Calculated properties

Task: estimate the PET-OMAD-S (machine-learned potential) result for Ag3Al3AuSb (Pmm2, No. 25).
Answer: atomic volume 18 A^3/atom